Computed values

a mean-field microkinetic model on rev-vdW-DF2 (worse than guessing on published processes) predicts that NiSi thermal ALD on Ni/Si-terminated NiSi(111) using sequential pulses of NiCl₂(TMEDA), SiH₄ and H₂ (doses: 10 Pa for 2 s then 100 Pa for 10 s then 100 Pa for 10 s, with 5 s purges, tmeda: tetramethylethylenediamine) (remark: this model missed its lab check; growth from the precursor alone may be false; the model has no sink for the precursor's carbon, so any that stays limits growth; some by-products' volatility is assumed; self-limited growth, off the film's composition; the amount may depend on the film's assumed reach) has a net per-cycle Ni growth at 300 °C of 19 atoms/nm², a net per-cycle Si growth at 300 °C of 37 atoms/nm², a net per-cycle Ni growth at 400 °C of 21 atoms/nm² and a net per-cycle Si growth at 400 °C of 42 atoms/nm².